- In2Al3NSb4 (R3m), on the lattice of In2Ga3NSb4: DFT (r2SCAN) D(E) averaged from about 0.2 eV below to about 0.2 eV above E_F 0.123 states/eV per atom